| formula | system | functional | shortest bond from adsorbate N to surface P [Å] | largest change in N-H bond length on adsorption [Å] |
|---|---|---|---|---|
| NH2/InP(110) adsorption system with a bare substrate | non-dissociative adsorption, θ = 0.68 nm⁻² | r²SCAN+rVV10 | 1.73 | -0.013 |